At the HSE06+D3 level, ScAgTe2 in P-4m2 shows a computed minimum vertical band gap of 2.682 eV and a ΔE relative to P-3m1 of 99.79 meV atom⁻¹. At the r2SCAN+SOC level, HfBaS3 in C2/m, No. 12 shows a computed minimum vertical band gap of 0.724 eV. According to GGA-PBEsol, AlBN2 in R3m, No. 160 has a computed minimum vertical band gap of 3.815 eV. According to HISS+SOC, WGa2Ba3O9 in P-3m1, No. 164 (at the lattice parameters of Ba3In2WO9) has a computed minimum vertical band gap of 4.759 eV.